Calculated properties

Formula & System & Functional & Remark & ⁶⁷Zn C_Q [MHz] & Asymmetry parameter of the nuclear quadrupole interaction \\
\hline
amorphous InGaZnO$_{4}$ cooled from the melt at 270 K/ps & Zn atom (bonded to 4 O at 1.93 to 2.04 Å), defect-free, quenched sample 5 & DFT (r2SCAN) & such values missed their lab check; a learned potential made the glass & 16.0 & 0.84 \\